Within PBE0-D3(BJ)//ωB97X-D3(BJ), the IrF + O channel of gas-phase IrOF dissociation (remark: not checked against measurements; includes a large, rough spin-orbit shift) is found to have a bond dissociation energy D_0 of 5.63 eV.
Within r²SCAN-D4//ωB97X-D3(BJ), the BCl2(AsH3) + Cl channel of gas-phase BCl3(AsH3) dissociation (remark: not checked against measurements) is found to have a bond dissociation energy D_0 of 4.42 eV.
Within B2GP-PLYP-D3(BJ)//ωB97X-D3(BJ), the gas-phase dissociation PdCl2(PMe3) → PdCl2 + PMe3 (remark: not checked against measurements) is found to have a bond dissociation energy D_0 of 3.51 eV.
the gas-phase dissociation Li(MeCp) → Li + MeCp was studied in r²SCAN-D4//ωB97X-D3(BJ) (remark: not checked against measurements), where its bond dissociation energy D_0 equals 3.29 eV.
the gas-phase dissociation SiMe2(iBu) → SiMe(iBu) + CH3 was studied in r²SCAN-D4//ωB97X-D3(BJ) (remark: not checked against measurements), where its bond dissociation energy D_0 equals 2.78 eV.
Within PBE0-D3(BJ)//ωB97X-D3(BJ), the gas-phase dissociation AsH(vinyl) → As(vinyl) + H (remark: not checked against measurements) is found to have a bond dissociation energy D_0 of 2.85 eV.
Within PBE0-D3(BJ)//ωB97X-D3(BJ), the Mg(OH) + F channel of gas-phase MgF(OH) dissociation (remark: not checked against measurements) is found to have a bond dissociation energy D_0 of 5.78 eV.
the gas-phase dissociation LaH(NHMe)2 → LaH(NHMe) + NHMe was studied in B2GP-PLYP-D3(BJ)//ωB97X-D3(BJ) (remark: not checked against measurements), where its bond dissociation energy D_0 equals 3.76 eV.
the gas-phase dissociation WCl5(PMe3) → WCl5 + PMe3 was studied in r²SCAN-D4//ωB97X-D3(BJ) (remark: not checked against measurements), where its bond dissociation energy D_0 equals 1.52 eV.
the gas-phase dissociation ZnEt2(NCMe) → ZnEt2 + MeCN (NCMe: acetonitrile) was studied in B2GP-PLYP-D3(BJ)//ωB97X-D3(BJ) (remark: not checked against measurements), where its bond dissociation energy D_0 equals 0.23 eV.
Within r²SCAN-D4//ωB97X-D3(BJ), bond scission in a free Co(CO)2(NO) molecule to form Co(CO)(NO) and CO (remark: not checked against measurements) is found to have a bond dissociation energy D_0 of 1.88 eV.
bond scission in a free W(CO)4(PH3) molecule to form W(CO)4 and PH3 was studied in PBE0-D3(BJ)//ωB97X-D3(BJ) (remark: not checked against measurements), where its bond dissociation energy D_0 equals 1.68 eV.